DFT results

Formula & Space group & Functional & Remark & Magnetic moment [μB per atom] \\
\hline
AgInGeSe$_{4}$ & I$\bar{4}$ & r²SCAN+rVV10 & - & 0.00 \\
Ag7Al & P4/mmm & r2SCAN & - & 0.00 \\
La$_{4}$Ga$_{3}$Ge & Pmm2 & r2SCAN & the magnetic order is undecided & 0.18 \\
SrHo$_{8}$Cu$_{8}$Pb$_{7}$ & Fmm2 & r2SCAN & 4f moments left out; the magnetic order is undecided & 0.03 \\